A 2D sheet of SnBiSbTe4 was studied in r2SCAN meta-GGA (remark: doubtful), where its ionisation energy equals 5.14 eV. Within PBEsol+D3, a 2D sheet of ordered In0.5Ga0.5Te (remark: doubtful) is found to have an ionisation energy of 5.38 eV. Within PBE+D2, a 2D sheet of ordered InSe0.5S0.5 (2L, θ = 180°, Se atop In) (remark: doubtful) is found to have an ionisation energy of 6.07 eV. Within PBE+D3(BJ), a 2D sheet of Sb2SeTe2 (2L, θ = 180°, Se atop Sb) (remark: doubtful) is found to have an ionisation energy of 4.45 eV. Within LAK, a 2D sheet of WS2 (tungsten disulfide) (parallel-stacked bilayer, S on top of W) (remark: doubtful) is found to have an ionisation energy of 5.44 eV. A 2D sheet of PbSe (lead selenide) (parallel-stacked bilayer with Pb in the hollow position) was studied in HSE06@PBE (remark: doubtful), where its ionisation energy equals 6.19 eV. Within DFT-LDA, a 2D sheet of Ge2Sb2S5 (parallel-stacked bilayer, S on top of Sb) is found to have an ionisation energy of 5.68 eV. Within PBE+D3(BJ), a 2D sheet of ordered In0.5Ga0.5Se (parallel-stacked bilayer with Se in the hollow position) (remark: doubtful) is found to have an ionisation energy of 5.74 eV. Within r2SCAN meta-GGA, a 2D sheet of GeSc2Se2Te2 (remark: doubtful) is found to have an ionisation energy of 5.41 eV. A sheet of GaS (two layers, turned 180°, S over S) was studied in MS2, where its ionisation energy equals 6.28 eV. A 2D sheet of CuI (copper(I) iodide) (two monolayers in the same orientation, iodine above iodine) was studied in r2SCAN+D3(BJ), where its ionisation energy equals 4.94 eV. A 2D sheet of WSeTe (2L, θ = 180°, Se atop W) was studied in DFT-LDA (remark: doubtful), where its ionisation energy equals 4.18 eV.